- CaMgS2 (Cmcm), (001) facet, film thickness 16.4 Å: r2SCAN meta-GGA surface energy 0.4 J/m2
- Ga4Al3P3As4 (Cm), aluminum-site mercury (next to 2 As and 2 P), on 1 of 6 sublattice sites: HSE06 hybrid DFT computed widest gap near the Fermi level 1.648 eV, computed gap between filled and empty levels 0.000 eV
- AgCu3In (P-1), neutral copper vacancy (site 1 of 4), cell size N_atoms = 30: GGA-PBEsol density of states within about 0.4 eV of the Fermi level 0.306 states/eV per atom
- ZrTi3Ta6Si8 (P1): HSE12s volume 16 Å³/atom